Computed values

When an O vacancy with 2 N in place of 2 O beside it near the interface of monoclinic HfO2(001) on amorphous SiO2 (0.7 Å into the monoclinic HfO2 from interface 1) is calculated with HSE (remark: one site in one model; a metastable level; a nearby site is lower; a lower state of another sort isn't counted; this method missed its lab check), the (+3/+2) charge transition level above the VBM of monoclinic HfO2 is 1.13 eV and the (+2/+1) charge transition level above the VBM of monoclinic HfO2 is 2.26 eV.